According to HSE, BiSbTe2S (R3m) (remark: without spin-orbit coupling) has a computed E_g of 0.6 eV.

According to r²SCAN, Ru4Zn3O12 (Im-3) has a computed E_g of 0.0 eV.